Relaxed structures from a DFT study of SiH3SiHSiH3 adsorbed on Ni-terminated δ-Ni2Si(100) (axes b < a < c) precovered with 2.9 PF3 per nm²

They can include metastable forms and reference structures, such as a clean host or a free molecule. Learned potentials proposed many of the starting structures, and made any amorphous part.

A slab (F9H7Ni48P3Si27), relaxed in rev-vdW-DF2 with the first 32 atoms held:
94
Lattice="10.2355 0 0 -0.551 10.2207 0 0 0 25" pbc="T T F"
Ni 0.311 1.679 6
Ni 7.85 4.234 6
Ni 5.154 6.789 6
Ni 2.457 9.344 6
Ni 4.737 0.949 6.646
Ni 2.041 3.504 6.646
Ni 9.58 6.059 6.646
Ni 6.883 8.614 6.646
Si 9.008 0.055 6.872
Si 6.311 2.61 6.872
Si 3.615 5.165 6.872
Si 0.918 7.72 6.872
Si 2.542 1.332 7.232
Si -0.155 3.887 7.232
Si 7.384 6.443 7.232
Si 4.687 8.998 7.232
Ni 8.507 2.226 7.459
Ni 5.81 4.782 7.459
Ni 3.114 7.337 7.459
Ni 0.417 9.892 7.459
Ni 6.777 0.401 8.104
Ni 4.081 2.956 8.104
Ni 1.384 5.511 8.104
Ni 8.923 8.067 8.104
Ni 0.762 2.154 8.508
Ni 8.3 4.709 8.508
Ni 5.604 7.264 8.508
Ni 2.907 9.819 8.508
Ni 9.268 0.329 9.154
Ni 6.571 2.884 9.154
Ni 3.874 5.439 9.154
Ni 1.178 7.994 9.154
Si 5.001 1.234 9.338
Si 2.306 3.778 9.307
Si 9.834 6.324 9.274
Si 7.136 8.894 9.3
Si 6.048 5.035 9.729
Si 3.372 7.581 9.747
Si 8.726 2.468 9.811
Si 0.664 10.157 9.759
Ni 2.797 1.607 9.932
Ni 0.083 4.133 9.902
Ni 7.616 6.697 9.889
Ni 4.919 9.248 9.911
Ni 9.321 8.556 10.535
Ni 7.168 0.826 10.572
Ni 1.884 5.965 10.586
Ni 4.597 3.465 10.697
Ni 2.466 9.307 11.04
Ni 0.334 1.656 11.088
Ni 7.776 4.26 11.078
Ni 5.11 6.7 11.105
Ni 1.998 3.492 11.518
Ni 9.531 6.009 11.476
Ni 6.844 8.566 11.515
Ni 4.692 0.913 11.557
Si 0.864 7.653 11.879
Si 2.488 1.266 12.222
Ni 8.456 2.197 12.243
Si -0.195 3.863 12.228
Si 3.555 5.084 12.198
Si 7.34 6.422 12.182
Si 4.664 8.942 12.204
Si 8.374 10.199 12.172
Si 6.213 2.521 12.271
Ni 0.383 9.82 12.394
Ni 3.095 7.317 12.563
Ni 5.816 4.758 12.696
Ni 1.327 5.503 12.941
Ni 8.893 8.001 12.903
Ni 6.728 0.324 12.961
Ni 3.943 2.885 13.015
H 3.326 7.875 13.998
Si 0.212 8.736 14.446
H 1.024 5.519 14.477
H 9.052 7.797 14.486
Si 1.868 7.041 14.557
P 6.375 5.012 14.694
P 6.604 0.022 15.01
P 3.238 2.874 14.973
F 7.91 5.112 15.067
F 1.705 2.539 15.195
F 5.861 6.289 15.468
F 4.692 9.712 15.621
F 6.997 9.165 15.683
F 6.013 3.931 15.79
F 3.268 4.186 15.858
H 2.496 6.759 15.884
F 6.86 1.194 16.034
F 3.822 1.879 16.05
H 9.798 0.921 16.215
Si -0.103 9.962 16.435
H 1.782 0.182 16.936
H 9.515 9.042 17.436

A slab (F9H7Ni48P3Si27), relaxed in rev-vdW-DF2 with the first 32 atoms held:
94
Lattice="10.2355 0 0 -0.551 10.2207 0 0 0 25" pbc="T T F"
Ni 0.311 1.679 6
Ni 7.85 4.234 6
Ni 5.154 6.789 6
Ni 2.457 9.344 6
Ni 4.737 0.949 6.646
Ni 2.041 3.504 6.646
Ni 9.58 6.059 6.646
Ni 6.883 8.614 6.646
Si 9.008 0.055 6.872
Si 6.311 2.61 6.872
Si 3.615 5.165 6.872
Si 0.918 7.72 6.872
Si 2.542 1.332 7.232
Si -0.155 3.887 7.232
Si 7.384 6.443 7.232
Si 4.687 8.998 7.232
Ni 8.507 2.226 7.459
Ni 5.81 4.782 7.459
Ni 3.114 7.337 7.459
Ni 0.417 9.892 7.459
Ni 6.777 0.401 8.104
Ni 4.081 2.956 8.104
Ni 1.384 5.511 8.104
Ni 8.923 8.067 8.104
Ni 0.762 2.154 8.508
Ni 8.3 4.709 8.508
Ni 5.604 7.264 8.508
Ni 2.907 9.819 8.508
Ni 9.268 0.329 9.154
Ni 6.571 2.884 9.154
Ni 3.874 5.439 9.154
Ni 1.178 7.994 9.154
Si 4.997 1.218 9.293
Si 2.305 3.787 9.298
Si 9.837 6.348 9.321
Si 7.144 8.883 9.321
Si 8.768 2.491 9.749
Si 3.364 7.591 9.727
Si 6.023 5.032 9.78
Si 0.651 10.112 9.793
Ni 2.777 1.581 9.867
Ni 0.114 4.18 9.881
Ni 7.598 6.681 9.928
Ni 4.929 9.252 9.917
Ni 7.261 0.857 10.564
Ni 4.47 3.422 10.593
Ni 9.322 8.479 10.564
Ni 1.883 6.057 10.715
Ni 0.331 1.713 11.029
Ni 7.845 4.22 11.032
Ni 5.062 6.746 11.124
Ni 2.494 9.258 11.095
Ni 4.684 0.924 11.512
Ni 2.036 3.492 11.514
Ni 9.528 6.035 11.536
Ni 6.815 8.559 11.542
Si 6.266 2.547 11.92
Si 2.505 1.298 12.148
Si -0.191 3.846 12.124
Si 8.377 10.171 12.104
Si 3.527 5.108 12.247
Si 0.835 7.631 12.242
Si 4.655 8.98 12.221
Ni 0.383 9.859 12.221
Si 7.332 6.398 12.256
Ni 8.528 2.178 12.449
Ni 5.77 4.703 12.397
Ni 3.09 7.335 12.715
Ni 6.739 0.416 12.935
Ni 1.259 5.389 13.043
Ni 8.864 8.036 12.962
Ni 4.021 2.901 13.05
H 8.928 2.648 13.87
H 3.08 2.329 14.236
H 6.521 0.489 14.488
Si 7.452 1.945 14.511
Si 5.94 3.742 14.525
P 3.315 7.588 14.772
P 0.649 4.781 14.945
P 8.714 8.356 15.008
F 0.797 3.238 15.294
F 9.333 4.88 15.268
H 6.268 4.905 15.422
F 4.343 8.62 15.389
Si 4.113 2.649 15.455
F 2.062 8.057 15.612
F 9.155 9.77 15.569
F 3.752 6.35 15.652
F 7.295 8.281 15.701
H 8.124 1.632 15.809
H 4.332 1.271 15.98
F 9.503 7.484 16.062
F 1.181 5.339 16.324
H 3.254 3.44 16.377

A slab (F9H7Ni48P3Si27), relaxed in rev-vdW-DF2 with the first 32 atoms held:
94
Lattice="10.2355 0 0 -0.551 10.2207 0 0 0 25" pbc="T T F"
Ni 0.311 1.679 6
Ni 7.85 4.234 6
Ni 5.154 6.789 6
Ni 2.457 9.344 6
Ni 4.737 0.949 6.646
Ni 2.041 3.504 6.646
Ni 9.58 6.059 6.646
Ni 6.883 8.614 6.646
Si 9.008 0.055 6.872
Si 6.311 2.61 6.872
Si 3.615 5.165 6.872
Si 0.918 7.72 6.872
Si 2.542 1.332 7.232
Si -0.155 3.887 7.232
Si 7.384 6.443 7.232
Si 4.687 8.998 7.232
Ni 8.507 2.226 7.459
Ni 5.81 4.782 7.459
Ni 3.114 7.337 7.459
Ni 0.417 9.892 7.459
Ni 6.777 0.401 8.104
Ni 4.081 2.956 8.104
Ni 1.384 5.511 8.104
Ni 8.923 8.067 8.104
Ni 0.762 2.154 8.508
Ni 8.3 4.709 8.508
Ni 5.604 7.264 8.508
Ni 2.907 9.819 8.508
Ni 9.268 0.329 9.154
Ni 6.571 2.884 9.154
Ni 3.874 5.439 9.154
Ni 1.178 7.994 9.154
Si 5.007 1.229 9.317
Si 2.296 3.783 9.271
Si 7.143 8.882 9.309
Si 9.838 6.336 9.376
Si 6.052 5.045 9.721
Si 3.371 7.58 9.735
Si 0.673 10.162 9.733
Si 8.72 2.473 9.803
Ni 2.808 1.611 9.877
Ni 0.07 4.149 9.928
Ni 4.924 9.237 9.902
Ni 7.634 6.687 9.955
Ni 7.152 0.819 10.562
Ni 1.887 5.964 10.599
Ni 9.344 8.592 10.56
Ni 4.609 3.453 10.705
Ni 2.467 9.328 11.023
Ni 0.328 1.638 11.065
Ni 7.759 4.262 11.086
Ni 5.086 6.689 11.133
Ni 4.694 0.909 11.532
Ni 2.011 3.461 11.464
Ni 6.835 8.552 11.528
Ni 9.534 5.999 11.653
Si 0.894 7.706 11.783
Si 2.501 1.267 12.134
Si 3.557 5.079 12.149
Si 8.366 10.204 12.088
Ni 8.436 2.173 12.218
Si -0.198 3.781 12.229
Si 7.291 6.418 12.249
Si 4.644 8.935 12.188
Si 6.202 2.504 12.262
Ni 0.415 9.849 12.495
Ni 3.046 7.325 12.575
Ni 5.779 4.729 12.738
Ni 6.706 0.304 12.962
Ni 3.901 2.849 13.035
Ni 1.324 5.366 12.958
Ni 8.89 8.041 12.952
H 0.831 10.146 14.011
H 3.102 7.904 14.054
Si -0.292 6.621 14.248
H 1.991 5.023 14.327
Si 2.019 6.736 14.605
Si -0.499 9.353 14.624
P 6.383 4.668 14.732
F 1.487 2.382 15.022
P 3.052 2.64 14.95
F 7.849 4.14 15
P 5.958 10.099 14.992
H 9.407 0.248 15.091
H 9.358 5.903 15.421
F 4.551 9.589 15.51
F 6.432 5.987 15.602
F 6.799 8.922 15.64
F 5.693 3.752 15.819
F 3.488 1.426 15.86
H 0.232 8.916 15.86
H 2.617 6.509 15.952
F 6.767 0.969 16.105
F 3.086 3.754 16.077

A slab (F9H7Ni48P3Si27), relaxed in rev-vdW-DF2 with the first 32 atoms held:
94
Lattice="10.2355 0 0 -0.551 10.2207 0 0 0 25" pbc="T T F"
Ni 0.311 1.679 6
Ni 7.85 4.234 6
Ni 5.154 6.789 6
Ni 2.457 9.344 6
Ni 4.737 0.949 6.646
Ni 2.041 3.504 6.646
Ni 9.58 6.059 6.646
Ni 6.883 8.614 6.646
Si 9.008 0.055 6.872
Si 6.311 2.61 6.872
Si 3.615 5.165 6.872
Si 0.918 7.72 6.872
Si 2.542 1.332 7.232
Si -0.155 3.887 7.232
Si 7.384 6.443 7.232
Si 4.687 8.998 7.232
Ni 8.507 2.226 7.459
Ni 5.81 4.782 7.459
Ni 3.114 7.337 7.459
Ni 0.417 9.892 7.459
Ni 6.777 0.401 8.104
Ni 4.081 2.956 8.104
Ni 1.384 5.511 8.104
Ni 8.923 8.067 8.104
Ni 0.762 2.154 8.508
Ni 8.3 4.709 8.508
Ni 5.604 7.264 8.508
Ni 2.907 9.819 8.508
Ni 9.268 0.329 9.154
Ni 6.571 2.884 9.154
Ni 3.874 5.439 9.154
Ni 1.178 7.994 9.154
Si 4.985 1.226 9.316
Si 2.315 3.775 9.327
Si 9.844 6.335 9.312
Si 7.135 8.878 9.276
Si 8.761 2.502 9.742
Si 3.355 7.596 9.732
Si 6.022 5.027 9.797
Si 0.66 10.126 9.768
Ni 2.767 1.561 9.944
Ni 0.122 4.171 9.897
Ni 7.616 6.682 9.906
Ni 4.924 9.255 9.908
Ni 7.194 0.92 10.554
Ni 4.477 3.384 10.562
Ni 9.376 8.478 10.559
Ni 1.899 6.033 10.713
Ni 0.305 1.69 11.035
Ni 7.889 4.226 11.048
Ni 5.068 6.825 11.104
Ni 2.427 9.26 11.11
Ni 4.686 0.89 11.537
Ni 2.033 3.459 11.544
Ni 9.562 6.055 11.537
Ni 6.855 8.565 11.483
Si 8.945 0.013 11.835
Si 6.24 2.539 12.088
Si -0.196 3.85 12.144
Ni 5.79 4.763 12.223
Si 7.373 6.42 12.23
Si 0.856 7.634 12.218
Si 4.666 8.966 12.211
Si 2.509 1.287 12.291
Si 3.537 5.089 12.256
Ni 0.344 9.861 12.366
Ni 8.483 2.215 12.49
Ni 3.094 7.325 12.704
Ni 6.775 0.365 12.913
Ni 4.086 2.907 12.957
Ni 8.861 8.054 13
Ni 1.274 5.379 13.052
H 8.943 2.539 13.939
Si 9.482 9.721 14.408
H 6.783 0.148 14.462
Si 8.264 1.052 14.525
P 3.208 7.685 14.755
H 6.376 7.666 14.919
P 4.489 2.904 14.996
P 0.809 4.641 14.958
Si 7.863 7.699 15.045
F 1.166 3.116 15.227
F 9.513 4.523 15.348
F 3.868 9.005 15.321
F 5.953 3.301 15.453
F 1.875 7.792 15.596
H 0.124 9.643 15.622
H 8.337 6.477 15.746
F 3.976 6.653 15.666
F 4.356 1.575 15.837
H 7.956 1.655 15.856
F 3.723 3.862 15.99
H 8.055 8.796 16.092
F 1.309 5.222 16.337

A slab (F9H7Ni48P3Si27), relaxed in rev-vdW-DF2 with the first 32 atoms held:
94
Lattice="10.2355 0 0 -0.551 10.2207 0 0 0 25" pbc="T T F"
Ni 0.311 1.679 6
Ni 7.85 4.234 6
Ni 5.154 6.789 6
Ni 2.457 9.344 6
Ni 4.737 0.949 6.646
Ni 2.041 3.504 6.646
Ni 9.58 6.059 6.646
Ni 6.883 8.614 6.646
Si 9.008 0.055 6.872
Si 6.311 2.61 6.872
Si 3.615 5.165 6.872
Si 0.918 7.72 6.872
Si 2.542 1.332 7.232
Si -0.155 3.887 7.232
Si 7.384 6.443 7.232
Si 4.687 8.998 7.232
Ni 8.507 2.226 7.459
Ni 5.81 4.782 7.459
Ni 3.114 7.337 7.459
Ni 0.417 9.892 7.459
Ni 6.777 0.401 8.104
Ni 4.081 2.956 8.104
Ni 1.384 5.511 8.104
Ni 8.923 8.067 8.104
Ni 0.762 2.154 8.508
Ni 8.3 4.709 8.508
Ni 5.604 7.264 8.508
Ni 2.907 9.819 8.508
Ni 9.268 0.329 9.154
Ni 6.571 2.884 9.154
Ni 3.874 5.439 9.154
Ni 1.178 7.994 9.154
Si 4.997 1.234 9.34
Si 2.307 3.766 9.311
Si 9.832 6.327 9.278
Si 7.145 8.894 9.299
Si 8.755 2.482 9.728
Si 3.375 7.606 9.738
Si 6.037 5.01 9.798
Si 0.637 10.152 9.775
Ni 2.762 1.564 9.946
Ni 0.096 4.14 9.9
Ni 7.612 6.687 9.892
Ni 4.957 9.285 9.906
Ni 4.482 3.364 10.562
Ni 1.883 5.968 10.566
Ni 9.323 8.546 10.556
Ni 7.272 0.946 10.711
Ni 2.457 9.322 11.039
Ni 0.205 1.64 11.138
Ni 7.886 4.173 11.061
Ni 5.131 6.826 11.061
Ni 1.996 3.443 11.528
Ni 9.53 6.019 11.485
Ni 6.887 8.582 11.511
Ni 4.699 0.911 11.565
Si 0.868 7.655 11.886
Si 3.542 5.082 12.117
Si 6.224 2.515 12.248
Si -0.172 3.849 12.19
Ni 5.786 4.748 12.208
Si 7.362 6.414 12.219
Si 4.647 8.942 12.163
Si 8.926 0.002 12.251
Si 2.502 1.291 12.287
Ni 0.393 9.827 12.407
Ni 3.096 7.304 12.533
Ni 8.459 2.249 12.711
Ni 1.337 5.484 12.913
Ni 8.9 8.011 12.946
Ni 6.694 0.247 13.038
Ni 4.029 2.939 12.962
H 3.34 7.824 13.982
H 1.051 5.464 14.446
Si 1.892 6.992 14.534
Si 0.271 8.722 14.453
H 9.075 7.855 14.553
P 8.557 2.978 14.664
F 8.341 4.527 14.904
P 3.949 3.24 15.014
P 5.889 9.657 14.951
F 6.062 8.087 15.079
F 9.89 2.812 15.495
F 4.576 4.573 15.594
F 4.464 9.746 15.636
F 2.547 3.336 15.736
F 7.545 2.493 15.775
H 2.525 6.682 15.855
F 4.635 2.236 16.019
F 6.763 10.038 16.211
H 2.066 0.553 16.481
Si 0.301 9.907 16.487
H 9.867 0.499 16.729
H 0.44 8.882 17.566

A slab (F9H7Ni48P3Si27), relaxed in rev-vdW-DF2 with the first 32 atoms held:
94
Lattice="10.2355 0 0 -0.551 10.2207 0 0 0 25" pbc="T T F"
Ni 0.311 1.679 6
Ni 7.85 4.234 6
Ni 5.154 6.789 6
Ni 2.457 9.344 6
Ni 4.737 0.949 6.646
Ni 2.041 3.504 6.646
Ni 9.58 6.059 6.646
Ni 6.883 8.614 6.646
Si 9.008 0.055 6.872
Si 6.311 2.61 6.872
Si 3.615 5.165 6.872
Si 0.918 7.72 6.872
Si 2.542 1.332 7.232
Si -0.155 3.887 7.232
Si 7.384 6.443 7.232
Si 4.687 8.998 7.232
Ni 8.507 2.226 7.459
Ni 5.81 4.782 7.459
Ni 3.114 7.337 7.459
Ni 0.417 9.892 7.459
Ni 6.777 0.401 8.104
Ni 4.081 2.956 8.104
Ni 1.384 5.511 8.104
Ni 8.923 8.067 8.104
Ni 0.762 2.154 8.508
Ni 8.3 4.709 8.508
Ni 5.604 7.264 8.508
Ni 2.907 9.819 8.508
Ni 9.268 0.329 9.154
Ni 6.571 2.884 9.154
Ni 3.874 5.439 9.154
Ni 1.178 7.994 9.154
Si 5.002 1.236 9.258
Si 2.307 3.791 9.31
Si 9.843 6.332 9.32
Si 7.159 8.892 9.305
Si 8.751 2.488 9.739
Si 6.058 5.042 9.721
Si 3.363 7.588 9.747
Si 0.658 10.164 9.723
Ni 2.787 1.609 9.895
Ni 0.087 4.134 9.926
Ni 7.625 6.695 9.909
Ni 4.953 9.264 9.864
Ni 1.854 5.966 10.617
Ni 9.387 8.555 10.601
Ni 7.274 0.895 10.666
Ni 4.549 3.514 10.682
Ni 0.207 1.562 11.143
Ni 7.746 4.143 11.131
Ni 5.077 6.675 11.115
Ni 2.374 9.294 11.065
Ni 4.652 0.87 11.416
Ni 1.999 3.468 11.525
Ni 9.479 5.942 11.53
Ni 6.854 8.562 11.525
Si 0.761 7.541 12.038
Si 6.23 2.545 12.092
Si 4.675 8.844 12.086
Si 2.367 1.331 12.151
Si 10.009 3.791 12.223
Si 3.517 5.056 12.245
Si 7.312 6.375 12.195
Si 8.37 10.163 12.166
Ni 3.015 7.316 12.523
Ni 0.413 9.775 12.64
Ni 8.441 2.144 12.662
Ni 5.757 4.753 12.729
Ni 6.514 0.319 12.953
Ni 4.041 2.699 12.974
Ni 1.293 5.402 12.984
Ni 8.845 7.983 12.97
Si 2.454 9.346 13.52
H 2.808 7.805 14.056
Si 4.605 0.806 14.228
H 6.209 0.214 14.461
H 4.189 2.488 14.489
H 8.72 7.858 14.554
P 8.649 2.16 14.732
P 5.814 5.376 14.736
Si -0.168 8.86 14.684
P 1.406 5.145 15.051
F 5.005 6.69 15.083
F 10.113 2.224 15.322
F 7.159 5.805 15.443
H 0.748 7.964 15.444
F 8.022 3.352 15.553
F 2.027 3.799 15.597
H 4.514 0.728 15.729
F 8.123 1.007 15.68
H 9.607 9.88 15.661
F 5.247 4.464 15.894
F 0.094 5.165 15.932
F 2.28 6.111 15.952

A slab (F9Ni48P3Si24), relaxed in rev-vdW-DF2 with the first 32 atoms held:
84
Lattice="10.2355 0 0 -0.551 10.2207 0 0 0 25" pbc="T T F"
Ni 0.311 1.679 6
Ni 7.85 4.234 6
Ni 5.154 6.789 6
Ni 2.457 9.344 6
Ni 4.737 0.949 6.646
Ni 2.041 3.504 6.646
Ni 9.58 6.059 6.646
Ni 6.883 8.614 6.646
Si 9.008 0.055 6.872
Si 6.311 2.61 6.872
Si 3.615 5.165 6.872
Si 0.918 7.72 6.872
Si 2.542 1.332 7.232
Si -0.155 3.887 7.232
Si 7.384 6.443 7.232
Si 4.687 8.998 7.232
Ni 8.507 2.226 7.459
Ni 5.81 4.782 7.459
Ni 3.114 7.337 7.459
Ni 0.417 9.892 7.459
Ni 6.777 0.401 8.104
Ni 4.081 2.956 8.104
Ni 1.384 5.511 8.104
Ni 8.923 8.067 8.104
Ni 0.762 2.154 8.508
Ni 8.3 4.709 8.508
Ni 5.604 7.264 8.508
Ni 2.907 9.819 8.508
Ni 9.268 0.329 9.154
Ni 6.571 2.884 9.154
Ni 3.874 5.439 9.154
Ni 1.178 7.994 9.154
Si 5.002 1.228 9.348
Si 2.306 3.781 9.333
Si 9.838 6.335 9.329
Si 7.143 8.892 9.34
Si 8.747 2.496 9.733
Si 6.067 5.033 9.733
Si 3.344 7.576 9.797
Si 0.651 10.144 9.785
Ni 2.791 1.597 9.925
Ni 0.074 4.132 9.923
Ni 7.617 6.687 9.922
Ni 4.933 9.26 9.923
Ni 9.343 8.494 10.516
Ni 7.283 0.933 10.61
Ni 4.587 3.48 10.61
Ni 1.761 5.942 10.562
Ni 2.495 9.39 11.035
Ni 0.241 1.697 11.062
Ni 7.769 4.145 11.121
Ni 5.175 6.711 11.056
Ni 1.984 3.453 11.546
Ni 9.514 5.989 11.548
Ni 4.71 0.925 11.572
Ni 6.814 8.558 11.557
Si 3.535 5.082 12.135
Si 8.376 10.185 12.131
Si 2.497 1.296 12.245
Si 6.235 2.53 12.225
Si -0.204 3.85 12.239
Si 7.34 6.391 12.229
Ni 3.064 7.306 12.198
Si 0.815 7.615 12.22
Ni 0.381 9.836 12.204
Si 4.643 8.96 12.251
Ni 8.494 2.184 12.642
Ni 5.772 4.762 12.649
Ni 8.852 8.017 12.848
Ni 6.708 0.322 12.905
Ni 4 2.891 12.904
Ni 1.347 5.457 12.948
P 8.79 1.999 14.687
P 5.723 5.122 14.698
P 1.309 5.485 15.019
F 0.033 2.01 15.245
F 4.739 6.247 15.209
F 8.297 0.706 15.462
F 7.008 5.607 15.475
F 8.167 3.066 15.665
F 5.288 3.976 15.696
F 2.162 4.421 15.82
F -0.067 5.275 15.767
F 1.777 6.775 15.798
